First-principles data

wurtzite AlN:Hf with 6.25% cation-site substitution and 2.08% of cation sites vacant for charge compensation, (0001) film, 0% biaxial strain, Al44Hf3N48 SQS cell, homogeneous polarization switching via the h-BN-like structure by r²SCAN (remark: the same calculation in r2SCAN+rVV10 missed its lab check; real films switch at far lower fields) → ideal coercive field from the steepest point of the switching energy profile, forward 29.9 MV/cm, E_c (intrinsic, max. path slope, backward) 30.0 MV/cm
polar orthorhombic (Pca21) Hf0.5Zr0.5O2 with Ba on 6.25% of the cation sites and compensating vacancies on 3.12% of the O sites, (111) film at +2% biaxial strain, one quasi-random Hf15Zr15Ba2O62 cell, uniform polarization reversal with oxygen crossing the cation planes, through Pbcm by r²SCAN+rVV10 (remark: this method missed its lab check; the polar phase is strongly distorted; real films switch at far lower fields) → ideal coercive field from the steepest point of the switching energy profile, forward 14.1 MV/cm, E_c (intrinsic, max. path slope, backward) 15.3 MV/cm
Al,H-codoped polar orthorhombic ZrO2 (Pca2₁) with Al on 6.25% of cation sites and H on 3.12% of anion sites, σ = 0, Zr30Al2O62H2 SQS (one configuration), homogeneous P reversal through P4_2/nmc by r²SCAN+rVV10 (remark: this method missed its lab check; real films switch at far lower fields) → ideal coercive field from the steepest point of the switching energy profile, forward 9.1 MV/cm, E_c (intrinsic, max. path slope, backward) 5.5 MV/cm
polar orthorhombic (Pca21) Hf0.5Zr0.5O2 with Ba on 6.25% of the cation sites and Ta on 12.5% of the cation sites, fully relaxed, one Hf13Zr13Ta4Ba2O64 SQS, uniform shift-across (SA) switching path through Pbcm, O passing through the cation planes by PBEsol (remark: the same calculation in r2SCAN+rVV10 missed its lab check; real films switch at far lower fields) → ideal coercive field from the steepest point of the switching energy profile, forward 13.8 MV/cm, E_c (intrinsic, max. path slope, backward) 15.8 MV/cm
polar orthorhombic (Pca21) HfO2 with La on 6.25% of the cation sites and compensating vacancies on 1.56% of the O sites, biaxially strained (+2%) (111) film, single Hf30La2O63 SQS, coherent polarization reversal through the tetragonal structure by r²SCAN+rVV10 (remark: this method missed its lab check; the tetragonal structure is distorted; real films switch at far lower fields) → ideal coercive field from the steepest point of the switching energy profile, forward 20.7 MV/cm, E_c (intrinsic, max. path slope, backward) 6.5 MV/cm
polar orthorhombic (Pca21) HfO2 with Al on 6.25% of the cation sites and W on 3.12% of the cation sites, σ = 0, Hf29Al2WO64 SQS (one configuration), homogeneous P reversal through P4_2/nmc by LDA (remark: the same calculation in r2SCAN+rVV10 missed its lab check; the tetragonal structure is distorted; real films switch at far lower fields) → ideal coercive field from the steepest point of the switching energy profile, forward 10.4 MV/cm, E_c (intrinsic, max. path slope, backward) 13.4 MV/cm
polar orthorhombic (Pca21) HfO2 with Er on 6.25% of the cation sites and compensating vacancies on 1.56% of the O sites, (001) film at -2% biaxial strain, one quasi-random Hf30Er2O63 cell, uniform polarization reversal through the tetragonal structure by LDA (remark: the same calculation in r2SCAN+rVV10 missed its lab check; real films switch at far lower fields) → ideal coercive field from the steepest point of the switching energy profile, forward 13.6 MV/cm, E_c (intrinsic, max. path slope, backward) 10.8 MV/cm
polar Pca2₁ phase of ZrO2 with 12.5 cat.% Ti, (111) epitaxial film, biaxial strain of +2%, alloy modelled by one Zr28Ti4O64 SQS, spatially uniform switching where the spacer layers turn polar and the polar layers turn into spacers by r²SCAN+rVV10 (remark: this method missed its lab check; the polar phase is strongly distorted; real films switch at far lower fields) → ideal coercive field from the steepest point of the switching energy profile, forward 3.6 MV/cm, E_c (intrinsic, max. path slope, backward) 3.6 MV/cm
polar orthorhombic (Pca21) ZrO2 with La on 3.12% of the cation sites and V on 3.12% of the cation sites, at zero stress, one Zr30LaVO64 SQS realization, spatially uniform switching, roles of polar and spacer layers exchanged by PBEsol (remark: the same calculation in r2SCAN+rVV10 missed its lab check; real films switch at far lower fields) → ideal coercive field from the steepest point of the switching energy profile, forward 6.7 MV/cm, E_c (intrinsic, max. path slope, backward) 7.6 MV/cm
La,Cl-codoped polar orthorhombic ZrO2 (Pca2₁) with La on 3.12% of cation sites and Cl on 1.56% of anion sites, σ = 0, Zr31LaO63Cl SQS (one configuration), homogeneous P reversal through P4_2/nmc by LDA (remark: the same calculation in r2SCAN+rVV10 missed its lab check; real films switch at far lower fields) → ideal coercive field from the steepest point of the switching energy profile, forward 11.2 MV/cm, E_c (intrinsic, max. path slope, backward) 10.7 MV/cm
wurtzite AlN with Mg on 6.25% of the cation sites and compensating vacancies on 2.08% of the N sites, stress-free, one quasi-random Al45Mg3N47 cell, uniform polarization reversal through the layered hexagonal structure by r²SCAN (remark: the same calculation in r2SCAN+rVV10 missed its lab check; real films switch at far lower fields) → ideal coercive field from the steepest point of the switching energy profile, forward 27.7 MV/cm, E_c (intrinsic, max. path slope, backward) 27.6 MV/cm
wurtzite AlN co-doped with 12.5% Mg and 12.5% Hf on the cation sublattice, with the dopants restricted to every other basal plane, σ = 0, Al36Mg6Hf6N48 cell, uniform +P → layered hexagonal → −P switching by LDA (remark: the same calculation in r2SCAN+rVV10 missed its lab check; real films switch at far lower fields) → ideal coercive field from the steepest point of the switching energy profile, forward 18.7 MV/cm, E_c (intrinsic, max. path slope, backward) 18.7 MV/cm
polar orthorhombic (Pca21) Hf0.5Zr0.5O2 with Sr on 3.12% of the cation sites and compensating vacancies on 1.56% of the O sites, (001) film at -3% biaxial strain, one quasi-random Zr16Hf15SrO63 cell, uniform polarization reversal with oxygen crossing the cation planes, through Pbcm by r²SCAN+rVV10 (remark: this method missed its lab check; real films switch at far lower fields) → ideal coercive field from the steepest point of the switching energy profile, forward 17.0 MV/cm, E_c (intrinsic, max. path slope, backward) 20.0 MV/cm
wurtzite Al0.75Sc0.25N:Si with 6.25% cation-site substitution and 2.08% of cation sites vacant for charge compensation, (0001) film, +1% biaxial strain, Al32Sc12Si3N48 SQS cell, homogeneous polarization switching via the h-BN-like structure by r²SCAN (remark: the same calculation in r2SCAN+rVV10 missed its lab check; real films switch at far lower fields) → ideal coercive field from the steepest point of the switching energy profile, forward 23.5 MV/cm, E_c (intrinsic, max. path slope, backward) 24.6 MV/cm
wurtzite Al0.67Sc0.33N with P on 2.08% of the anion sites, stress-free, one quasi-random Al32Sc16PN47 cell, uniform polarization reversal through the layered hexagonal structure by PBEsol (remark: the same calculation in r2SCAN+rVV10 missed its lab check; real films switch at far lower fields) → ideal coercive field from the steepest point of the switching energy profile, forward 10.9 MV/cm, E_c (intrinsic, max. path slope, backward) 10.4 MV/cm
polar o-phase HfO2 (Pca21, No. 29) with Se at an anion-site fraction of 3.12%, unclamped Hf32O62Se2 supercell, homogeneous polarization inversion that interconverts the polar and nonpolar layers by LDA (remark: the same calculation in r2SCAN+rVV10 missed its lab check; real films switch at far lower fields) → ideal coercive field from the steepest point of the switching energy profile, forward 20.4 MV/cm, E_c (intrinsic, max. path slope, backward) 11.8 MV/cm
polar Pca2₁ orthorhombic ZrO2, (101) film, -3% biaxial strain, homogeneous switching with exchange of the polar and spacer layers by r²SCAN+rVV10 (remark: this method missed its lab check; real films switch at far lower fields) → ideal coercive field from the steepest point of the switching energy profile, forward 7.9 MV/cm, E_c (intrinsic, max. path slope, backward) 8.0 MV/cm
Be-substituted wurtzite ZnO (8.33% cation-site substitution), (0001) film, 0% biaxial strain, Zn44Be4O48 SQS cell, homogeneous polarization switching via the h-BN-like structure by r²SCAN (remark: the same calculation in r2SCAN+rVV10 missed its lab check; real films switch at far lower fields) → ideal coercive field from the steepest point of the switching energy profile, forward 29.9 MV/cm, E_c (intrinsic, max. path slope, backward) 30.0 MV/cm
Mg-substituted wurtzite ZnS (8.33% cation-site substitution), cell relaxed to zero stress, single Zn44Mg4S48 SQS, all units switched together via the layered hexagonal phase by LDA (remark: the same calculation in r2SCAN+rVV10 missed its lab check; real films switch at far lower fields) → ideal coercive field from the steepest point of the switching energy profile, forward 39.5 MV/cm, E_c (intrinsic, max. path slope, backward) 39.8 MV/cm
polar orthorhombic (Pca21) HfO2 with La on 6.25% of the cation sites and Ta on 6.25% of the cation sites, (001) epitaxial film, biaxial strain of -2%, alloy modelled by one Hf28La2Ta2O64 SQS, spatially uniform switching where the spacer layers turn polar and the polar layers turn into spacers by r²SCAN (remark: the same calculation in r2SCAN+rVV10 missed its lab check; real films switch at far lower fields) → ideal coercive field from the steepest point of the switching energy profile, forward 15.4 MV/cm, E_c (intrinsic, max. path slope, backward) 16.2 MV/cm
o-HfO2 (Pca2_1) anion-codoped with N (1.56% of the anion sites) and H (1.56% of the anion sites), zero stress, Hf32O62NH supercell, homogeneous switching via Pbcm with O atoms crossing the cation planes by r²SCAN+rVV10 (remark: this method missed its lab check; real films switch at far lower fields) → ideal coercive field from the steepest point of the switching energy profile, forward 19.2 MV/cm, E_c (intrinsic, max. path slope, backward) 18.9 MV/cm
wurtzite ZnO:La with 8.33% cation-site substitution and 4.17% of cation sites vacant for charge compensation, cell relaxed to zero stress, single Zn42La4O48 SQS, all units switched together via the layered hexagonal phase by LDA (remark: the same calculation in r2SCAN+rVV10 missed its lab check; real films switch at far lower fields) → ideal coercive field from the steepest point of the switching energy profile, forward 16.1 MV/cm, E_c (intrinsic, max. path slope, backward) 13.7 MV/cm
polar orthorhombic (Pca21) Hf0.5Zr0.5O2 with Mg on 3.12% of the cation sites and W on 3.12% of the cation sites, fully relaxed, one Hf15Zr15MgWO64 SQS, uniform shift-across (SA) switching path through Pbcm, O passing through the cation planes by r²SCAN (remark: the same calculation in r2SCAN+rVV10 missed its lab check; real films switch at far lower fields) → ideal coercive field from the steepest point of the switching energy profile, forward 16.9 MV/cm, E_c (intrinsic, max. path slope, backward) 16.9 MV/cm
polar orthorhombic ZrO2 (S.G. 29, Pca21), 1.56% O site vacancies, uncompensated, (111)-oriented film under +2% in-plane biaxial strain, Zr32O63 cell, homogeneous polarization reversal in which the polar layers become spacers and the spacers become polar by LDA (remark: the same calculation in r2SCAN+rVV10 missed its lab check; real films switch at far lower fields) → ideal coercive field from the steepest point of the switching energy profile, forward 8.3 MV/cm, E_c (intrinsic, max. path slope, backward) 6.9 MV/cm